First-principles data

When the (100) surface of Ga3AsSb2 (I-4m2) (6.3 Å film) is calculated with PBE+D3(BJ) (remark: doubtful), the work function is 4.54 eV.
When a 2D form of S₂SeSn₂Te is calculated with r²SCAN+D3(BJ) (remark: doubtful), the work function is 4.92 eV.